Calculated properties

Q: What does HISS give for interstitial H near the interface of amorphous La2O3 on amorphous SiO2 (2.4 Å into the amorphous SiO2 from interface 1, bonded to 1 O at charge +1, bonded to 1 Si at charge -1) (remark: one site in one model; a metastable level in HSE06; includes a wider rearrangement of the stack; not converged with the cell's size; the same calculation in HSE06 missed its lab check)?
A: The thermodynamic transition level ε(0/-1) relative to the valence band maximum of amorphous La<sub>2</sub>O<sub>3</sub> is 2.15 eV.

Q: What does r2SCAN give for O vacancy near the amorphous La<sub>2</sub>O<sub>3</sub>/amorphous HfO<sub>2</sub> interface (0.4 Å from interface 2 in a-HfO<sub>2</sub>, coordinated by 3 Hf and 1 La) (remark: one site in one model; the glass itself may hold the carrier; the same calculation in HSE06 missed its lab check)?
A: The thermodynamic transition level ε(0/-1) relative to the valence band maximum of amorphous La<sub>2</sub>O<sub>3</sub> is 3.40 eV.